Simulation summary

crystal	system	theory	remark	result
Ge–H cleavage through NH3-assisted water attack on GeH3-H in aqueous solution	3 more waters included explicitly, 1 mol dm⁻³ etchant, proceeds directly with no adduct	ωB97M-V/SMD//B3LYP-D4	this method missed its lab check; the change with temperature is unreliable; ωB97M-V's barriers for Ge and SiGe are far above those from measured etch rates	Gibbs energy barrier at 80 °C (largest rise from the reactants or any minimum reached first) 158.8 kJ/mol; log10 of the Eyring rate per bond in s⁻¹ (80 °C, 1 mol/L of etchant) -10.6
aqueous-phase hydrolysis of the W-O linkage by water in the WO2(OH)-OWO2OH cluster representing WO3	hydrolysis pathway, in pure water, 4 extra water molecules treated explicitly	ωB97M-V/SMD//B3LYP-D4	this method missed its lab check; the change with temperature is unreliable; the metal has fewer neighbors than in many solids, so may react far more easily than its film; the metal may hold too few waters; ωB97M-V's barriers on metals are below measured ones; forms with a further bridge, which can be much lower, were left out	Gibbs energy barrier at 80 °C (largest rise from the reactants or any minimum reached first) 43.4 kJ/mol; log10 of the Eyring rate per bond in s⁻¹ (80 °C, in pure water) 6.4; Gibbs energy barrier at 160 °C (largest rise from the reactants or any minimum reached first) 44.2 kJ/mol; log10 of the Eyring rate per bond in s⁻¹ (160 °C, in pure water) 7.6
the aqueous cleavage of the Hf-O bond of Hf(OH)3-OHf(OH)3 (a cluster model of HfO2) by acid hydrolysis with H3O⁺	4 further explicit waters, etchant at 1 mol/L, hydrolysis	ωB97M-V/SMD//B3LYP-D4	this method missed its lab check; the change with temperature is unreliable; the metal has fewer neighbors than in many solids, so may react far more easily than its film; the metal may hold too few waters; ωB97M-V's barriers on metals are below measured ones; forms with a further bridge, which can be much lower, were left out	Gibbs energy barrier at 80 °C (largest rise from the reactants or any minimum reached first) 61.1 kJ/mol; log10 of the Eyring rate per bond in s⁻¹ (80 °C, 1 mol/L of etchant) 3.8; Gibbs energy barrier at 160 °C (largest rise from the reactants or any minimum reached first) 62.3 kJ/mol; log10 of the Eyring rate per bond in s⁻¹ (160 °C, 1 mol/L of etchant) 5.4
aqueous hydrolysis of the silicon–nitrogen bond by H2O in silicon nitride modeled as the Si(NH2)3-NH2 cluster	in water alone, 1 additional explicit solvent water, associative mechanism	ωB97M-V/SMD//B3LYP-D4	this method missed its lab check; the change with temperature is unreliable; ωB97M-V's Si-N barriers are far below those from measured etch rates	Gibbs energy barrier at 80 °C (largest rise from the reactants or any minimum reached first) 97.8 kJ/mol; log10 of the Eyring rate per bond in s⁻¹ (80 °C, in pure water) -1.6; Gibbs energy barrier at 160 °C (largest rise from the reactants or any minimum reached first) 109.8 kJ/mol; log10 of the Eyring rate per bond in s⁻¹ (160 °C, in pure water) -0.3
F⁻-mediated splitting of WO2(OH)-OWO2OH (WO3 model cluster) at its W–O bond under aqueous conditions	no extra explicit waters, [etchant] = 1 mol/L, route where the incoming group first coordinates the metal	ωB97M-V/SMD//B3LYP-D4	this method missed its lab check; the change with temperature is unreliable; the metal has fewer neighbors than in many solids, so may react far more easily than its film; the metal may hold too few waters; with so few waters the barrier may be far off; ωB97M-V's barriers on metals are below measured ones; forms with a further bridge, which can be much lower, were left out	Gibbs energy barrier at 80 °C (largest rise from the reactants or any minimum reached first) 31.1 kJ/mol; log10 of the Eyring rate per bond in s⁻¹ (80 °C, 1 mol/L of etchant) 8.3
Si(GeH3)(OH)2-GeH3 + H2O2 reaction in water (Si–Ge bond oxidation, cluster model of SiGe)	1 extra explicit H2O, 1 M etchant, multistep oxidation	ωB97M-V/SMD//B3LYP-D4	this method missed its lab check; the change with temperature is unreliable; ωB97M-V's barriers for Ge and SiGe are far above those from measured etch rates	Gibbs energy barrier at 80 °C (largest rise from the reactants or any minimum reached first) 116.3 kJ/mol; log10 of the Eyring rate per bond in s⁻¹ (80 °C, 1 mol/L of etchant) -4.3
aqueous oxidation of the Si-H bond of Si(CH3)3-H (a cluster model of hydrogen-rich SiC or SiCO) by HO2⁻	stepwise oxidative pathway, 1 M etchant, 3 added explicit waters	ωB97M-V/SMD//B3LYP-D4	this method missed its lab check; the change with temperature is unreliable	Gibbs energy barrier at 80 °C (largest rise from the reactants or any minimum reached first) 120.3 kJ/mol; log10 of the Eyring rate per bond in s⁻¹ (80 °C, 1 mol/L of etchant) -4.9
the aqueous oxidation of the Ge-Ge bond of GeH(GeH3)(OH)-GeH3 (a cluster model of germanium) by H2O2 with HCl	3 further explicit waters, etchant at 1 mol/L, its parts already together, multistep oxidation	ωB97M-V/SMD//B3LYP-D4	this method missed its lab check; the change with temperature is unreliable; ωB97M-V's barriers for Ge and SiGe are far above those from measured etch rates	Gibbs energy barrier at 80 °C (largest rise from the reactants or any minimum reached first) 127.0 kJ/mol; log10 of the Eyring rate per bond in s⁻¹ (80 °C, 1 mol/L of preassociated etchant) -5.9
splitting of the Si–Si bond of the Si model cluster Si(OH)3-Si(OH)3 on reaction with the OH⁻ anion under aqueous conditions	3 extra explicit H2O, [etchant] = 1 M, associative pathway	ωB97M-V/SMD//B3LYP-D4	this method missed its lab check; the change with temperature is unreliable; B3LYP-D4 and ωB97M-V disagree, so the saddle may be misplaced	Gibbs energy barrier at 80 °C (largest rise from the reactants or any minimum reached first) 47.3 kJ/mol; log10 of the Eyring rate per bond in s⁻¹ (80 °C, 1 mol/L of etchant) 5.9
H3PO4-promoted aqueous hydrolysis of the Si-Si bond of SiH(SiH3)F-SiH3 (Si cluster model)	3 extra explicit H2O, [etchant] = 1 M, associative pathway	ωB97M-V/SMD//B3LYP-D4	this method missed its lab check; the change with temperature is unreliable	Gibbs energy barrier at 80 °C (largest rise from the reactants or any minimum reached first) 115.1 kJ/mol; log10 of the Eyring rate per bond in s⁻¹ (80 °C, 1 mol/L of etchant) -4.2; Gibbs energy barrier at 160 °C (largest rise from the reactants or any minimum reached first) 130.9 kJ/mol; log10 of the Eyring rate per bond in s⁻¹ (160 °C, 1 mol/L of etchant) -2.8
the aqueous cleavage of the Si-N bond of Si(NH2)3-NHBH2 (a cluster model of SiBN) by HF	3 further explicit waters, etchant at 1 mol/L, associative path	ωB97M-V/SMD//B3LYP-D4	this method missed its lab check; the change with temperature is unreliable; probably overstates the barrier, as another protonated group would leave first; ωB97M-V's Si-N barriers are far below those from measured etch rates	Gibbs energy barrier at 80 °C (largest rise from the reactants or any minimum reached first) 93.4 kJ/mol; log10 of the Eyring rate per bond in s⁻¹ (80 °C, 1 mol/L of etchant) -1.0
aqueous cleavage of the Si-C bond of SiF3-CH=CH2 (a cluster model of a low-k film, as made or after a plasma) by HF	3 extra explicit H2O, [etchant] = 1 M, associative pathway	ωB97M-V/SMD//B3LYP-D4	this method missed its lab check; the change with temperature is unreliable	Gibbs energy barrier at 80 °C (largest rise from the reactants or any minimum reached first) 116.3 kJ/mol; log10 of the Eyring rate per bond in s⁻¹ (80 °C, 1 mol/L of etchant) -4.3
Si–Si bond cleavage by water in the Si cluster model SiH2(SiH3)-SiH3 in the aqueous phase	microsolvated by 4 additional waters, in pure water, direct adduct-free channel	ωB97M-V/SMD//B3LYP-D4	this method missed its lab check; the change with temperature is unreliable	Gibbs energy barrier at 80 °C (largest rise from the reactants or any minimum reached first) 137.4 kJ/mol; log10 of the Eyring rate per bond in s⁻¹ (80 °C, in pure water) -7.4; Gibbs energy barrier at 160 °C (largest rise from the reactants or any minimum reached first) 151.1 kJ/mol; log10 of the Eyring rate per bond in s⁻¹ (160 °C, in pure water) -5.3
aqueous cleavage of the Si-O bond of Si(OSiH3)2(O⁻)-OSiH3 (a cluster model of SiO2 in an alkali) by water (helped by H3PO4)	3 extra explicit H2O, [etchant] = 1 M, associative pathway	ωB97M-V/SMD//B3LYP-D4	this method missed its lab check; the change with temperature is unreliable	Gibbs energy barrier at 80 °C (largest rise from the reactants or any minimum reached first) 56.9 kJ/mol; log10 of the Eyring rate per bond in s⁻¹ (80 °C, 1 mol/L of etchant) 4.5; Gibbs energy barrier at 160 °C (largest rise from the reactants or any minimum reached first) 60.6 kJ/mol; log10 of the Eyring rate per bond in s⁻¹ (160 °C, 1 mol/L of etchant) 5.6
cleavage of the Si–Ge bond by aqueous HF2⁻ in the Si(GeH3)(OH)2-GeH3 cluster model of SiGe	etchant 1 mol dm⁻³, 1 additional explicit solvent water, associative mechanism	ωB97M-V/SMD//B3LYP-D4	this method missed its lab check; the change with temperature is unreliable; with so few waters the barrier may be far off; ωB97M-V's barriers for Ge and SiGe are far above those from measured etch rates	Gibbs energy barrier at 80 °C (largest rise from the reactants or any minimum reached first) 55.0 kJ/mol; log10 of the Eyring rate per bond in s⁻¹ (80 °C, 1 mol/L of etchant) 4.7
aqueous Ge(SiH3)3-OH + H2O2 reaction (Ge–O cleaved, etchant O–O bond preserved, SiGe cluster model)	3 more waters included explicitly, 1 mol dm⁻³ etchant, proceeds directly with no adduct	ωB97M-V/SMD//B3LYP-D4	this method missed its lab check; the change with temperature is unreliable	Gibbs energy barrier at 80 °C (largest rise from the reactants or any minimum reached first) 112.7 kJ/mol; log10 of the Eyring rate per bond in s⁻¹ (80 °C, 1 mol/L of etchant) -3.8
aqueous F⁻ attack on cluster-modeled low-k organosilicate (Si(CH3)(OH)2-OSiH3) with Si-O bond rupture	6 extra explicit H2O, [etchant] = 1 M, associative pathway	ωB97M-V/SMD//B3LYP-D4	this method missed its lab check; the change with temperature is unreliable	Gibbs energy barrier at 80 °C (largest rise from the reactants or any minimum reached first) 68.6 kJ/mol; log10 of the Eyring rate per bond in s⁻¹ (80 °C, 1 mol/L of etchant) 2.7
the aqueous cleavage of the Sn-O bond of Sn(CH3)(OH)2-OSn(OH)2CH3 (a cluster model of a tin-oxo resist) by H2O2 (keeping its O-O bond)	3 further explicit waters, etchant at 1 mol/L, a path on which the metal first binds the new group	ωB97M-V/SMD//B3LYP-D4	this method missed its lab check; the change with temperature is unreliable; the metal has fewer neighbors than in many solids, so may react far more easily than its film; the metal may hold too few waters; ωB97M-V's barriers on metals are below measured ones; forms with a further bridge, which can be much lower, were left out	Gibbs energy barrier at 80 °C (largest rise from the reactants or any minimum reached first) 13.2 kJ/mol; log10 of the Eyring rate per bond in s⁻¹ (80 °C, 1 mol/L of etchant) 10.9
the aqueous cleavage of the Si-O bond of Si(OH)3-OH by HF2⁻	2 further explicit waters, etchant at 1 mol/L, associative path	ωB97M-V/SMD//B3LYP-D4	this method missed its lab check; the change with temperature is unreliable	Gibbs energy barrier at 80 °C (largest rise from the reactants or any minimum reached first) 51.2 kJ/mol; log10 of the Eyring rate per bond in s⁻¹ (80 °C, 1 mol/L of etchant) 5.3
aqueous oxidation of the Si-H bond of SiH(NH2)2-H (a cluster model of hydrogen-rich nitride or polysilazane) by peracetic acid	stepwise oxidative pathway, 1 M etchant, 3 added explicit waters	ωB97M-V/SMD//B3LYP-D4	this method missed its lab check; the change with temperature is unreliable; probably overstates the barrier, as another protonated group would leave first	Gibbs energy barrier at 80 °C (largest rise from the reactants or any minimum reached first) 59.9 kJ/mol; log10 of the Eyring rate per bond in s⁻¹ (80 °C, 1 mol/L of etchant) 4.0
aqueous cleavage of the Si-O bond of SiH(SiH3)2-OH (a cluster model of silicon) by acid hydrolysis with H3O⁺	3 extra explicit H2O, [etchant] = 1 M, associative pathway	ωB97M-V/SMD//B3LYP-D4	this method missed its lab check; the change with temperature is unreliable; probably too high, as the hydronium must stay beside the bond	Gibbs energy barrier at 80 °C (largest rise from the reactants or any minimum reached first) 63.8 kJ/mol; log10 of the Eyring rate per bond in s⁻¹ (80 °C, 1 mol/L of etchant) 3.4; Gibbs energy barrier at 160 °C (largest rise from the reactants or any minimum reached first) 78.5 kJ/mol; log10 of the Eyring rate per bond in s⁻¹ (160 °C, 1 mol/L of etchant) 3.5
HF-mediated Si–N bond cleavage in the Si(NH2)2(OH)-NHSiH3 cluster model of SiN_x in water	4 extra explicit H2O, [etchant] = 1 M, associative pathway	ωB97M-V/SMD//B3LYP-D4	this method missed its lab check; the change with temperature is unreliable; probably overstates the barrier, as another protonated group would leave first; ωB97M-V's Si-N barriers are far below those from measured etch rates	Gibbs energy barrier at 80 °C (largest rise from the reactants or any minimum reached first) 57.7 kJ/mol; log10 of the Eyring rate per bond in s⁻¹ (80 °C, 1 mol/L of etchant) 4.3
the aqueous cleavage of the Si-N bond of Si(OH)3-NHSiH3 (a cluster model of silicon nitride) by OH⁻	1 further explicit water, etchant at 1 mol/L, associative path	ωB97M-V/SMD//B3LYP-D4	this method missed its lab check; the change with temperature is unreliable; with so few waters the barrier may be far off; ωB97M-V's Si-N barriers are far below those from measured etch rates	Gibbs energy barrier at 80 °C (largest rise from the reactants or any minimum reached first) 53.4 kJ/mol; log10 of the Eyring rate per bond in s⁻¹ (80 °C, 1 mol/L of etchant) 5.0
the aqueous cleavage of the Si-N bond of SiF2-NH in the ring SiF2NH(SiH2NH)3 (a cluster model of silicon nitride) by HF	3 further explicit waters, etchant at 1 mol/L, associative path	ωB97M-V/SMD//B3LYP-D4	this method missed its lab check; the change with temperature is unreliable; ωB97M-V's Si-N barriers are far below those from measured etch rates	Gibbs energy barrier at 80 °C (largest rise from the reactants or any minimum reached first) 47.0 kJ/mol; log10 of the Eyring rate per bond in s⁻¹ (80 °C, 1 mol/L of etchant) 5.9
aqueous cleavage of the Si-Si bond of SiF3-SiH2BH3⁻ (a cluster model of boron-doped silicon) by OH⁻	3 extra explicit H2O, [etchant] = 1 M, associative pathway	ωB97M-V/SMD//B3LYP-D4	this method missed its lab check; the change with temperature is unreliable; continuum solvation is poor at so high a charge	Gibbs energy barrier at 80 °C (largest rise from the reactants or any minimum reached first) 124.8 kJ/mol; log10 of the Eyring rate per bond in s⁻¹ (80 °C, 1 mol/L of etchant) -5.6
NH3-facilitated splitting of the B(OH)F-OSi(OH)3 cluster (borosilicate glass model) at its B-O linkage by a water molecule in aqueous medium	3 extra explicit H2O, [etchant] = 1 M, associative pathway	ωB97M-V/SMD//B3LYP-D4	this method missed its lab check; the change with temperature is unreliable	Gibbs energy barrier at 80 °C (largest rise from the reactants or any minimum reached first) 53.7 kJ/mol; log10 of the Eyring rate per bond in s⁻¹ (80 °C, 1 mol/L of etchant) 4.9
the aqueous oxidation of the Si-Si bond of SiH2-SiH2 in the ring SiH2(SiH2)5 (a cluster model of amorphous silicon) by H2O2	3 further explicit waters, etchant at 1 mol/L, multistep oxidation	ωB97M-V/SMD//B3LYP-D4	this method missed its lab check; the change with temperature is unreliable	Gibbs energy barrier at 80 °C (largest rise from the reactants or any minimum reached first) 138.9 kJ/mol; log10 of the Eyring rate per bond in s⁻¹ (80 °C, 1 mol/L of etchant) -7.7
the aqueous cleavage of the Si-H bond of SiH(NH2)2-H (a cluster model of hydrogen-rich nitride or polysilazane) by F⁻	3 further explicit waters, etchant at 1 mol/L, associative path	ωB97M-V/SMD//B3LYP-D4	this method missed its lab check; the change with temperature is unreliable	Gibbs energy barrier at 80 °C (largest rise from the reactants or any minimum reached first) 99.8 kJ/mol; log10 of the Eyring rate per bond in s⁻¹ (80 °C, 1 mol/L of etchant) -1.9
the aqueous cleavage of the Si-O bond of SiH(SiH3)2-OH (a cluster model of silicon) by water (helped by H3PO4)	3 further explicit waters, etchant at 1 mol/L, associative path	ωB97M-V/SMD//B3LYP-D4	this method missed its lab check; the change with temperature is unreliable	Gibbs energy barrier at 80 °C (largest rise from the reactants or any minimum reached first) 70.6 kJ/mol; log10 of the Eyring rate per bond in s⁻¹ (80 °C, 1 mol/L of etchant) 2.4; Gibbs energy barrier at 160 °C (largest rise from the reactants or any minimum reached first) 85.9 kJ/mol; log10 of the Eyring rate per bond in s⁻¹ (160 °C, 1 mol/L of etchant) 2.6
aqueous cleavage of the Hf-O bond of Hf(OH)3-OAl(OH)2(H2O) (a cluster model of doped or mixed HfO2) by F⁻	3 additional explicit H₂O, etchant at 1 mol L⁻¹, path starting with binding of the new group at the metal center	ωB97M-V/SMD//B3LYP-D4	this method missed its lab check; the change with temperature is unreliable; the metal has fewer neighbors than in many solids, so may react far more easily than its film; the metal may hold too few waters; ωB97M-V's barriers on metals are below measured ones; forms with a further bridge, which can be much lower, were left out	Gibbs energy barrier at 80 °C (largest rise from the reactants or any minimum reached first) 51.5 kJ/mol; log10 of the Eyring rate per bond in s⁻¹ (80 °C, 1 mol/L of etchant) 5.3